Formula, Symmetry, System, Theory, Remark, Result, experimental value
K4IrO4, "I4/m, tetragonal", "(100) surface, 11.7 Å slab", PW91, -, ionization potential 1.15 eV, -
Ge11Si, P3m1, "neutral Si-on-Ge antisite (site 7 of 11), 36-atom cell", GGA-PBE, -, computed energy gap between occupied and unoccupied states 0.097 eV, -
Mg2PBr, "R3m, rhombohedral", "(11-20) surface, 12.7 Å slab", HSE06@PBE, -, computed band gap Eg 1.73 eV, -
Nb4C4N, Cm, -, PET-OMat-S (machine-learned potential), -, "G_VRH 146.6 GPa; polycrystalline Young's modulus (Hill) 361.5 GPa; maximum phonon frequency at Γ (simulation cell) 679.7 1/cm; E_mix (ref. Nb4N5 and Nb4C5, both I4/m) -0.159 meV atom⁻¹; Poisson's ratio (Voigt–Reuss–Hill average) 0.233; speed of sound (longitudinal, polycrystalline) 8.001 km/s", -
CoAgAl2, "P4/mmm, tetragonal", "neutral silver monovacancy, 32-atom cell, chemical potentials of the pure elements", GGA-PBEsol, -, defect formation enthalpy ΔHf 0.59 eV, -
ordered Sn0.5Ge0.5S, -, "aluminum on the tin site in a sheet, 25% Al-doped", HSE06@PBE, doubtful, CBM depth below vacuum 4.03 eV, -
Ta2O5, "Cmmm, orthorhombic", "neutral tantalum monovacancy, supercell of 28 atoms", GGA-PBE, -, mean outward relaxation of the nearest neighbours around the defect -0.084 Å; max. displacement of host atoms 1.310 Å, -
face-centered cubic Pd, -, "(001) surface, 7.8 Å slab", LDA, -, computed band gap Eg 0.00 eV, "bulk Pd (Fm-3m): band gap = 0 eV (a metal, no gap)"
B1 MnO, -, "(001) surface, 13.3 Å slab", WC, not the ground state, density of states within about 0.2 eV of the Fermi energy 0.397 states/eV per atom; electron spin polarization in an energy window around EF 39.05 %; maximum site-projected spin moment 4.327 μB, -
Ni, Fm-3m, -, LDA, -, density of states within about 0.2 eV of the Fermi energy 1.600 states/eV per atom; ⟨vF⟩ 2.954 10⁵ m/s; electron spin polarization in an energy window around EF -79.20 %; maximum site-projected spin moment 0.638 μB, "ordered moment = 0.6 μB (fcc, for Ni, 0 K, neutron diffraction)"
beta-FeB, "Pnma, orthorhombic", "(001) surface, 6.0 Å slab", GGA-PBE, -, work function Φ 4.64 eV, FeB (Pnma): work function = 3.6 eV
Hf2ZrTiO8, "Pmm2, orthorhombic", "neutral zirconium antisite on the hafnium site (site 1 of 2), 24-atom cell, chemical potentials of the pure elements", GGA-PBE, doubtful, defect formation enthalpy ΔHf 0.31 eV, -
zinc-blende GaAs, F-43m, "neutral Ga-on-As antisite, 54-atom cell", SCAN, "doubtful: the moment doesn't fit the electron count, so bands are partly filled on this k-mesh", total magnetic moment per cell 1.288 μB; maximum site-projected spin moment 0.135 μB, -
Cd3F2Br4, "I4/mmm, tetragonal", "(100) surface, 11.9 Å slab", GGA-PBEsol, -, surface energy γ 0.14 J m⁻², -
CuAl2-type AgIn2, -, "neutral indium antisite on the silver site, 24-atom supercell, Ag-rich conditions", r²SCAN, doubtful: it includes the strain energy of another functional's geometry, defect formation enthalpy ΔHf 0.19 eV, -
Ti3CrN4, C2/m, -, SevenNet-0 (machine-learned potential), -, lowest optical phonon frequency at Γ (imaginary shown as negative) 81.82 1/cm, -
TaNbN, "P4/nmm, tetragonal", "(100) surface, 4.7 Å slab", GGA-PBE, -, computed band gap Eg 0.00 eV, -
Mg2Si, -, "(111) film, about 15 Å thick, with Be for the outermost Mg", LDA, -, ionization potential 4.90 eV, -
Te5Se3, "I4/mmm, tetragonal", -, rev-vdW-DF2, -, volume 29.5 Å³/atom, -
SnGe2Si5, Cm, -, PET-OMAD-S (machine-learned potential), -, "E_mix (ref. Sn3Si5 and Ge3Si5, both Cm) 15.24 meV atom⁻¹", -
trigonal Te, -, "(0001) surface, 6.0 Å slab", GGA-PBEsol, -, surface energy γ 0.24 J m⁻², -
Y2Te2S, -, "neutral sulfur antisite on the tellurium site in a sheet, supercell of 35 atoms", HSE06@PBE, -, CBM depth below vacuum 4.55 eV, -
Hf2Ta3C5, "C2/m, monoclinic", "neutral tantalum monovacancy (site 2 of 2), 30-atom cell, chemical potentials of the pure elements", GGA-PBEsol, -, defect formation enthalpy ΔHf 5.84 eV, -
Lu2Se3, Immm, "(010) surface, 8.3 Å film", GGA-PBEsol, -, ionization potential 5.39 eV, -